At the WC level, Ba2AsTaO6 (Fm-3m) (remark: doubtful: it includes the strain energy of another functional's geometry) shows a formation energy of -2.6 eV/atom.

At the DFT-PBEsol level, tetragonal CdAg2I4 (I-42m) shows a formation energy of -0.5 eV/atom.

At the DFT-r2SCAN level, BaAg2GaGe (I4mm) shows a formation energy of -0.3 eV/atom.

At the DFT-HSE06 level, VWTiRu (F-43m) (remark: doubtful: it includes the strain energy of another functional's geometry) shows a formation energy of -0.1 eV/atom.

At the DFT-HSE06 level, Mg2YPd3 (P4/mmm) shows a formation energy of -0.9 eV/atom.

According to DFT-HSE06, InGa4Al3As8 (R3m) has a formation energy of -0.5 eV/atom.

At the WC level, Cs5HBr3F (Cm) (remark: doubtful: it includes the strain energy of another functional's geometry) shows a formation energy of -1.7 eV/atom.

According to DFT-r2SCAN, ZrIr2In (Fm-3m) has a formation energy of -0.7 eV/atom.

According to MACE-MPA-0 (machine-learned potential), TiAgAl (P63/mmc) has a formation energy of -0.2 eV/atom.

According to SOGGA, Sc2SeO (R-3m) has a formation energy of -2.2 eV/atom.

According to DFT-HSE06, YInCO (P63mc) has a formation energy of -1.2 eV/atom.

According to DFT-r2SCAN, BeCd3S2Te2 (Fmm2) has a formation energy of -0.7 eV/atom.

At the MACE-MPA-0+D3(BJ) (machine-learned potential) level, Mg2LaTaO6 (P21/c) shows a formation energy of -3.1 eV/atom.

According to DFT-HSE06, CsRbLi2Hg2Te4 (Cmm2) (remark: doubtful: it includes the strain energy of another functional's geometry) has a formation energy of -0.9 eV/atom.

According to DFT-HSE06, CuPdAg4 (Pmmm) has a formation energy of 0.0 eV/atom.

At the DFT-PBEsol level, Ga2Al2In3P7 (Imm2) shows a formation energy of -0.4 eV/atom.